Calculated properties

* stannite Cu₂ZnGeTe₄, Be_Zn, 1-in-5 replacement: DFT (r2SCAN) lattice constant a 5.994 Å, lattice constant c 11.99 Å, mean distance from the doped site to its 4 nearest neighbours 2.499 Å, change in volume per atom -1.134 %
* Pt1 S4 Se4 Sn3 (space group P1), neutral V_S (site 2 of 4), 24-atom supercell: r²SCAN+D3(BJ) mean outward shift of the defect site's first shell of neighbours 0.107 Å, largest shift of a host atom 0.242 Å
* HfAgGe2 (space group P4/nmm), (101) surface, 7.1 Å film: r²SCAN+rVV10 surface energy 1.75 J/m2
* Ba3Ga4Si2 (space group C2/m), Ge substituting for Si, 1 in 6: PBEsol+SOC density of states within about 0.4 eV of the Fermi level 0.502 states/eV per atom
* lithium strontium tin selenide (Li₂SrSnSe₄) (space group I4̄2m): DFT (r2SCAN) volume 25.7 Å³/atom
* BaMg2S3 (space group Immm), (010) surface, 10.3 Å film: hybrid DFT (HSE06) surface energy 0.42 J/m2
* Hg2STe (space group I-42d), (110) surface, 4.4 Å film: DFT (r2SCAN) electron affinity 3.92 eV
* Ag3 Se2 Ta1 Te2 (space group Cmm2), neutral V_Ta, 32-atom supercell: MS2 (remark: doubtful: the moment doesn't fit the electron count, so bands are partly filled on this k-mesh) net spin moment of the cell 1.524 μB, largest spin moment on one atom 0.282 μB
* Mo1 Se2 Te2 V1 (space group Pm), 2D form, 3 ML: v2-sregTM density of states within about 0.2 eV of the Fermi level 0.491 states/eV per atom, spin polarisation near the Fermi level -30.34 %, largest spin moment on one atom 0.775 μB
* barium copper chromium telluride (BaCuCrTe₃) (space group P2₁/m): DFT (PBEsol) formation energy -0.64 eV/atom
* Ag₃Al₇ intermetallic, (110) thin film, film thickness ~12 Å, {551}-oriented with respect to the parent cubic axes, Sn in place of the outermost Al: DFT (r2SCAN) work function 4.25 eV
* CoPt₃ intermetallic (space group P4/mmm), (110) surface plane, 7.7 Å thick film: DFT (PBEsol) (remark: doubtful) density of states within about 0.2 eV of the Fermi level 1.171 states/eV per atom
* alpha-Si₃N₄ (space group P31c), Te_Si (site 2 of 2), 1-in-12 replacement: DFT (PBEsol) substitution energy 7.72 eV
* Y₂Pd₃AgAl₄ intermetallic (space group P4̄m2), neutral V_Al (site 2 of 3), 30-atom supercell, referenced to the pure elements: DFT (r2SCAN) formation energy 2.05 eV
* Hf6TiN7 (space group I4/mmm): DFT-LDA density of states within about 0.4 eV of the Fermi level 0.336 states/eV per atom
* Y₂Zn₃ intermetallic (space group Cmcm): r²SCAN+SOC (remark: doubtful: it includes the strain energy of another functional's geometry) formation energy -0.41 eV/atom